crystal & symmetry & case & method & remark & result \\
\hline
monoclinic As$_{2}$GaIn$_{4}$Sb$_{3}$ & Cm & (010) facet, film thickness 8.9 Å & r2SCAN & - & electron affinity 3.8 eV \\
LaZn2AlAs & P4/nmm & Cd substituting for Zn (4-fold site), 25% Cd & PBE & - & density of states within about 0.4 eV of the Fermi level 0.350 states/eV per atom \\
rhombohedral Mg$_{3}$Se$_{4}$Zn & R$\bar{3}$m & - & PBE+D3(BJ) & - & hole mass (harmonic mean over directions) 0.565 m_e \\
tetragonal O$_{4}$TaTi & I4$_{1}$md & (110) facet, film thickness 7.1 Å & PBEsol & doubtful & density of states within about 0.2 eV of the Fermi level 0.253 states/eV per atom \\
trigonal Ga$_{4}$SSe$_{3}$ & P3m1 & point defect Si$_{\mathrm{Ga}}$ (site 3 of 4), 25% Si doping & PBE+D3(BJ) & doubtful & net spin moment of the cell 0.124 μB; largest spin moment on one atom 0.021 μB \\
orthorhombic MoW & Imma & (010) facet, film thickness 6.7 Å & PBEsol & - & work function 4.8 eV \\
thenardite-type silver(I) sulfate & - & (001) facet, film thickness 6.1 Å & PBE & - & mean distance to the nearest neighbour 1.707 Å; distance between the film's outermost nuclei 5.126 Å; shortest distance between two atoms 1.492 Å \\
trigonal GeSi$_{2}$Sn & P3m1 & (11$\bar{2}$0) facet, 8.1 Å thick hydrogen-passivated film & PBE & - & ionization energy 4.4 eV \\
ZrNi4As2 & P42/mnm & (001) surface, 5.6 Å film & PBEsol & - & mean distance to the nearest neighbour 2.362 Å; distance between the film's outermost nuclei 4.035 Å; shortest distance between two atoms 2.263 Å \\
orthorhombic AlAs$_{3}$Ga$_{2}$ & Imm2 & point defect Zn$_{\mathrm{Ga}}$, substituted fraction x = 1/10 & PBE & doubtful & substitution energy 0.8 eV \\
NbWS4 & Cm & - & r2SCAN+rVV10+SOC & - & density of states within about 0.2 eV of the Fermi level 0.413 states/eV per atom \\
NiCu2 & Immm & (110) surface, 10.2 Å film & PW91 & doubtful & density of states within about 0.2 eV of the Fermi level 0.660 states/eV per atom \\